- InAs(110) surface without adsorbates, reaction SiH3(NiPr2) → SiH3* + NiPr2* (dissociative adsorption), 1.57 nm² supercell: r2SCAN+rVV10 r(Si-As), bond formed, in the product geometry 2.34 Å, r(N-In), bond formed, in the product geometry 2.08 Å